{"formula": "hcp Hf (20-23)", "sg": "P6₃/mmc, hexagonal", "xc": "r²SCAN", "workfunction [eV]": 3.73, "expt.": "Hf (P63/mmc): work function 3.65 eV (polycrystal, preferred literature value)"}
{"formula": "Tl₈Au (110)", "sg": "I4/mmm, tetragonal", "xc": "r²SCAN", "workfunction [eV]": 3.65}